DFT results

| Formula | Space group | Case | Method | Remark | Result |
|---|---|---|---|---|---|
| ZrV | Pm-3m | +2.4% uniaxial strain along [001], other dimensions held | DFT (PBE) | - | density of states N(E) averaged over approximately EF ± 0.4 eV 1.107 states/eV per atom; largest single-site spin moment (m_max) 2.728 μ_B |
| HfWTi2O8 | Pmm2 | +0.75% biaxial strain in the (001) plane | DFT-LDA | - | density of states N(E) averaged over approximately EF ± 0.4 eV 0.143 states/eV per atom |
| NbW₂TiS₈ | P3m1 | -1% biaxial strain in the (0001) plane | GFN1-xTB (tight binding) | - | density of states N(E) averaged over approximately EF ± 0.4 eV 0.472 states/eV per atom; ΔE vs. the undeformed cell 1.904 meV atom⁻¹; direction-averaged in-plane stress σip (positive for tension) -2.045 GPa |
| Zr₅HfN₆ | Pmmm | - | DFT (PBEsol) | - | density of states N(E) averaged over approximately EF ± 0.4 eV 0.314 states/eV per atom |
| W₃N₈ | Cmmm | +1% biaxial strain in the (100) plane | DFT (PBEsol) | - | density of states N(E) averaged over approximately EF ± 0.4 eV 0.791 states/eV per atom |
| Al₁₀NbTa | P312 | +0.75% biaxial strain in the (0001) plane | r2SCAN meta-GGA | doubtful | density of states N(E) averaged over approximately EF ± 0.4 eV 0.447 states/eV per atom |
| MoTiN₂ | P-6 | - | DFT-LDA | - | density of states N(E) averaged over approximately EF ± 0.4 eV 0.311 states/eV per atom |
| MnCd₃As₂I₂ | P3m1 | spins ferromagnetic | DFT (PBEsol) | doubtful | density of states N(E) averaged over approximately EF ± 0.4 eV 0.184 states/eV per atom; spin polarization near EF -47.23 % |
| W₃NbSe₈ | Imm2 | -4.5% uniaxial strain along [001] | r2SCAN meta-GGA | doubtful | density of states N(E) averaged over approximately EF ± 0.4 eV 0.270 states/eV per atom |
| ReMoW₂Se₈ | P3m1 | -2.25% biaxial strain in the (10-10) plane | LAK | - | density of states N(E) averaged over approximately EF ± 0.4 eV 0.135 states/eV per atom; spin polarization near EF 64.60 %; largest single-site spin moment (m_max) 1.014 μ_B |
| Sn₆CuAu₂Pt₃ | P-3m1 | - | DFT (PBE) | - | density of states N(E) averaged over approximately EF ± 0.4 eV 0.435 states/eV per atom |
| W₂B | Pbcn | on the lattice of W2C | DFT (PBE) | - | density of states N(E) averaged over approximately EF ± 0.4 eV 0.404 states/eV per atom |